Calculated properties

Task: estimate the ωB97M-V//ωB97X-D3(BJ) result for the gas-phase dissociation GeMe3I⁺ → GeMe3 + I⁺ (remark: not checked against measurements).
Answer: dissociation energy at 0 K 4.82 eV

Q: What does unimolecular rate theory on PBE0-D3(BJ) give for gaseous Al(iPr-amd)(C2H5)2 (10 Pa in 100 Pa of N2, iPr-amd: N,N'-diisopropylacetamidinate) (remark: the same calculation in ωB97M-V missed its lab check on main-group rates)?
A: The log₁₀ of the overall single-step unimolecular decomposition rate (s⁻¹) at 100 °C is -16.9, the log₁₀ of the overall single-step unimolecular decomposition rate (s⁻¹) at 200 °C is -10.6, the log₁₀ of the overall single-step unimolecular decomposition rate (s⁻¹) at 300 °C is -6.5, the log₁₀ of the overall single-step unimolecular decomposition rate (s⁻¹) at 400 °C is -3.4 and the T at which k<sub>uni</sub>,tot = 0.01 s⁻¹ (one-step decomposition) is 450 °C.

Q: What does DFT (r2SCAN) give for an O atom (bonded to 2 In and 2 Ga; 3.08 Å from the defect) at an O vacancy holding one H (charge -1; as H on metal; the missing O was bonded to 1 In, 1 Ga and 1 Zn; nearest metals Zn at 1.8 Å, In at 1.8 Å, In at 2.8 Å, In at 2.9 Å and Ga at 3.1 Å) in amorphous mixed oxide of indium, gallium and zinc in the atomic proportions 4:2:3 (remark: such values missed their lab check; a learned potential made the glass; metals trap two of the electrons, and in HSE06 such forms are almost never as stable as charge +1; the sign means little, as η is near 1)?
A: The C_Q (e²qQ/h) of ¹⁷O is 1.86 MHz and the EFG tensor asymmetry is 0.96.

Task: estimate the DFT-LDA result for wurtzite AlN with In on 41.7% of the cation sites (stress-free, one quasi-random Al28In20N48 cell) (remark: not checked against measurements).
Answer: a-axis lattice constant 3.253 Å and unit-cell dimension along the c axis 5.257 Å

Q: What does r2SCAN on HSE06 geometries give for a vacant Ga site complexed with H in an interstitial position in gallium(III) nitride (charge +1, spin 3/2, about Cs symmetry, nucleus: N with 4 Ga at 1.94 to 1.96 Å, 2.99 Å from the atom with the most spin, mean of 4 alike) (remark: a state with opposed spins is lower; the ground state is unsure)?
A: The ¹⁴N NQCC is 0.24 MHz and the N↑ − N↓ in the atom's Voronoi cell is 0.051 electrons.

Q: What does harmonic transition-state theory on rev-vdW-DF2 give for Al(CH<sub>3</sub>CH(CH<sub>2</sub>)CH<sub>3</sub>)2Cl* → Al(CH<sub>3</sub>CH(CH<sub>2</sub>)CH<sub>3</sub>)Cl* + CH<sub>3</sub>CH(CH<sub>2</sub>)CH<sub>3</sub>* on the Al/Rh-terminated RhAl(110) surface (remark: this method missed its lab check on barriers)?
A: The 300 °C reverse rate constant per site at unit coverages, log10(k/s⁻¹) is 7.7 and the base-10 logarithm of the reactive sticking coefficient at 300 °C is 0.0.

Task: estimate the rev-vdW-DF2 result for CHCHCHC(ads) → CHCHC(ads) + CH(ads) on Pt(111).
Answer: C···C distance in the TS, breaking bond 2.03 Å, imaginary frequency of the transition state (magnitude, rigid slab) 424 cm^-1, q<sub>Bader</sub>(ads) at the TS -0.34 e and ZPVE correction to the forward barrier height -0.09 eV

Task: estimate the r2SCAN+rVV10 result for a C atom (in a molecule with no bond to the surface; bonded to 3 H and C; one of 2 alike) of intact adsorbed SiMe3(NEt2) on OH-terminated amorphous SiO<sub>2</sub> (4.1 OH nm⁻²) (surface concentration Γ = 0.69 nm⁻²) (remark: one small patch, and a learned potential made the glass; the surface is metastable, as it has a lower form; at best metastable, as a reacted form is lower).
Answer: d(C–H) 1.09 Å, C–C bond length 1.52 Å and height z (z = 0 at the top heavy atom of the adsorbate-free surface) 3.5 Å

Q: What does RPBE on rescaled rev-vdW-DF2 geometries give for the Si-terminated (112) slab of tetragonal MoSi<sub>2</sub> with Pd substituted at one Si site 4.4 Å below the surface (remark: the same calculation in rev-vdW-DF2 missed its lab check on pure metals)?
A: The formation energy of substitutional Pd on the Si site (referenced to the elemental solids) is 2.21 eV.

Task: estimate the r2SCAN+rVV10 result for a top Zr atom (originally bonded to 6 F) carrying 2 PMe3 on β-ZrF<sub>4</sub> (-111) facet (surface unit cell of 1.80 nm²) (remark: a state may be metastable).
Answer: Bader charge of the Zr atom 2.71 e, total Bader charge on the ligands 0.44 e, outward relaxation of the Zr atom 0.05 Å, shortest Zr-surface bond distance, d<sub>min</sub> 1.98 Å and residual coordination number of the Zr atom to the surface 5

Q: What does r2SCAN with semicore states give for a Zn atom (bonded to 4 O at 1.94 to 2.02 Å) in InGaZnO<sub>4</sub> with an amorphous structure (quenched structure 5, no defects) (remark: such values missed their lab check; a learned potential made the glass; the sign means little, as η is near 1)?
A: The ⁶⁷Zn quadrupole coupling C_Q (eQV_zz/h) is 18.3 MHz.

Q: What does RPBE//r2SCAN+rVV10 give for the etch step SF4(g) → 2 F (each on 1 Al) + SF2 (on 1 N) (SF4 breaking its S-F bond) on bare AlN(10-10) (0.93 nm² cell) (remark: not checked against measurements)?
A: The reaction energy ΔE<sub>r</sub> (product relative to isolated reactants) is -4.77 eV.

Q: What does optB88-vdW//rev-vdW-DF2 give for the elementary step H<sub>2</sub>* + Cl* → HCl* + H* on IrAl(110) with mixed Al/Ir termination (remark: the same calculation in rev-vdW-DF2 missed its lab check; only an estimate, as no saddle converged)?
A: The activation energy relative to the separately adsorbed reactants is 1.41 eV.

Q: What does rev-vdW-DF2 give for NO* → N* + O* on Co/Si-terminated CoSi<sub>2</sub>(110)?
A: The length of the breaking N-O bond in the transition state is 1.80 Å, the imaginary frequency of the transition state (magnitude, rigid slab) is 369 cm^-1, the q<sub>Bader</sub>(ads) at the TS is -2.09 e and the ZPVE correction to the forward barrier height is -0.07 eV.

Q: What does B2GP-PLYP-D3(BJ)//ωB97X-D3(BJ) give for the gas-phase dissociative electron attachment e⁻ + IF → I + F⁻ (remark: not checked against measurements)?
A: The 0 K thermochemical threshold energy is -0.76 eV.

Q: What does optB88-vdW on rev-vdW-DF2 geometries give for an ordered monolayer of the thiol C12H26S (R-SH → RS* + H*, R = dodecyl, H* on a surface anion) on bare rutile TiO2(110) (grafting density 3.49 molecules/nm², 2 per simulation cell) (remark: this kind of calculation missed its lab check; sensitive to the slab's thickness; such changes were mostly too negative; protons moved, so the layer isn't quite the equation's product)?
A: The work function change upon coating (vacuum level shift, no band bending) is -1.20 eV.

Task: estimate the rev-vdW-DF2//r2SCAN+rVV10 result for the reaction H2O(g) → O(surface) + H2(g) on O-covered Al(110) at a coverage of 13.3 O atoms/nm², starting from the clean surface (surface unit cell of 0.90 nm²) (remark: r2SCAN+rVV10 missed its lab check; a rebuilt layer, which a real surface needn't reach).
Answer: cumulative average reaction energy up to this coverage, starting from zero -2.36 eV

Task: estimate the r2SCAN+rVV10 result for one NH3 molecule on free-standing monolayer h-BN with a triangular nine-atom hole (six B and three N) whose 9 rim atoms each carry one H (TS geometry for crossing the membrane).
Answer: longest N-H bond length in the molecule 1.018 Å, enlargement of the opening, measured as the mean in-plane movement of the guest's nearest neighbours away from it 0.05 Å, maximum displacement d<sub>max</sub> of any atom in the sheet 0.38 Å, distortion energy of the sheet 0.06 eV and total magnetization 0.00 μ_B

Task: estimate the PBEsol + defect scattering theory result for a substitutional Ag impurity in molybdenum in Im-3m, cubic.
Answer: residual resistivity increase per at.% of defects, dilute limit 6.00 μΩ cm per at.%

Task: estimate the PBEsol + Boltzmann transport with a constant mean free path result for A15 Mo<sub>3</sub>Ge (after r2SCAN structural relaxation) (remark: not checked against measurements).
Answer: orbital MR (B ⊥ I, Bλ = 100 T nm, three-axis average) 2.1 %, orbital MR (B ⊥ I, Bλ = 1000 T nm, three-axis average) 38 %, three-axis-averaged longitudinal orbital magnetoresistance at Bλ = 100 T·nm 0.34 % and three-axis-averaged longitudinal orbital magnetoresistance at Bλ = 1000 T·nm 3.4 %

Q: What does rev-vdW-DF2 give for AlH(acac) adsorbed on the Al/Co-terminated (110) surface of CoAl (acac: acetylacetonate) (remark: this method missed its lab check)?
A: The formation energy (reference phases: Al(s), CH<sub>4</sub>(g), H<sub>2</sub>O(g), H<sub>2</sub>(g)) is 1.39 eV.

Task: estimate the harmonic transition-state theory on r2SCAN+rVV10//rev-vdW-DF2 result for Ru(acac)2* + O* → Ru(CH<sub>3</sub>C(O)CHC(CH<sub>2</sub>)O)(acac)* + OH* on Ru(10-15) (acac: acetylacetonate) (remark: the same calculation in rev-vdW-DF2 missed its lab check on barriers; the barrier may be too low, as DFT didn't follow the whole path).
Answer: log10 of the forward rate constant in site⁻¹ s⁻¹ at 200 °C and unit coverages -3.8, log10 of the forward rate constant in site⁻¹ s⁻¹ at 300 °C and unit coverages -1.0, log10 of the forward rate constant in site⁻¹ s⁻¹ at 400 °C and unit coverages 1.0 and 300 °C reverse rate constant per site at unit coverages, log10(k/s⁻¹) -4.3

Q: What does LC-ωPBE-D3(BJ)/SMD//B3LYP-D4 give for Si–Si bond cleavage by HF in water at the (100)-like SiH<sub>2</sub>-Si edge site of the H-terminated Si10 cage cluster (direct reaction in 1 M etchant without forming an adduct, 3 extra explicit solvent waters) (remark: this method missed its lab check; the change with temperature is unreliable)?
A: The log10 of the Eyring rate constant per bond (s⁻¹) at 80 °C and 1 M etchant is -6.4.

Q: What does detailed balance with unit sticking on RPBE//rev-vdW-DF2 give for SiH<sub>3</sub>N(CH<sub>3</sub>)<sub>2</sub> adsorbate on Mo<sub>5</sub>Si<sub>3</sub>(110), Si-terminated (remark: the same calculation in rev-vdW-DF2 missed its lab check on binding energies; some starts fell apart, so it may be short-lived)?
A: The log10(k<sub>d</sub>/s⁻¹) for desorption at 200 °C is 12.2, the log10(k<sub>d</sub>/s⁻¹) for desorption at 300 °C is 13.1 and the log10(k<sub>d</sub>/s⁻¹) for desorption at 400 °C is 13.6.